First-principles data

Formula	Symmetry	System	Functional	Remark	Result
Ta₂Ni₃Zn	P6₃/mmc	-	HSE06	-	theoretical VBM–CBM gap 0.00 eV
Pb₄SnS₃Se₂	Imm2	bismuth dopant on a lead site (Bi(Pb)) (site 4 of 4), 1/12 substitution	MS1	doubtful: it includes the strain energy of another functional's geometry	substitution energy E_sub 1.02 eV